First-principles data

Crystal	Space group	Case	Method	Result
W3B2	P4/mbm	Ga substituting for B, 1 in 12	HSE06	D(E) averaged from about 0.4 eV below to about 0.4 eV above EF 0.362 states/eV per atom
L12 TiIr3	Pm-3m	-	mBEEF	D(E) averaged from about 0.4 eV below to about 0.4 eV above EF 0.675 states/eV per atom
Ti-Rh compound Ti₂Rh	No. 63	point defect V_Ti (q = 0) (next to 6 Rh and 8 Ti), supercell of 36 atoms	HSE06	D(E) averaged from about 0.4 eV below to about 0.4 eV above EF 0.585 states/eV per atom
2H-S₂Ta	No. 194	point defect Gd_Ta, 25% Gd substitution	r²SCAN+D3(BJ)	D(E) averaged from about 0.4 eV below to about 0.4 eV above EF 0.482 states/eV per atom; spin polarization near the Fermi level 42.42 %; cell spin magnetic moment 3.959 μ_B; maximum atom-resolved spin moment 6.956 μ_B
TaIr3	R-3m	-	LDA	D(E) averaged from about 0.4 eV below to about 0.4 eV above EF 0.422 states/eV per atom
rocksalt CZr	-	-	PBEsol	D(E) averaged from about 0.4 eV below to about 0.4 eV above EF 0.165 states/eV per atom
Sr-Mg-Ag compound SrMg₂Ag₉	No. 12	point defect Cd_Ag (site 1 of 3), site fraction 1/27	HSE06	D(E) averaged from about 0.4 eV below to about 0.4 eV above EF 0.290 states/eV per atom
tungsten titanium molybdenum silicide W₂TiMoSi₄	No. 25	point defect V_Ti (q = 0) (next to 6 Si, 2 Ti and 4 W), supercell of 32 atoms	BEEF-vdW	D(E) averaged from about 0.4 eV below to about 0.4 eV above EF 0.487 states/eV per atom
Pd-Al compound Pd₅Al₃	No. 55	-	optB86b-vdW	D(E) averaged from about 0.4 eV below to about 0.4 eV above EF 0.327 states/eV per atom
Pb2ZnReO6	I4/m	-	PBEsol	D(E) averaged from about 0.4 eV below to about 0.4 eV above EF 0.428 states/eV per atom; spin polarization near the Fermi level 20.85 %; maximum atom-resolved spin moment 0.408 μ_B
La2CuAl3	P63/mmc	neutral Al vacancy, 36-atom cell	r2SCAN	D(E) averaged from about 0.4 eV below to about 0.4 eV above EF 0.557 states/eV per atom
Y-Pt-Au compound Y₃Pt₂Au₃	No. 157	point defect Zr_Y, site fraction 1/9	optB88-vdW	D(E) averaged from about 0.4 eV below to about 0.4 eV above EF 0.584 states/eV per atom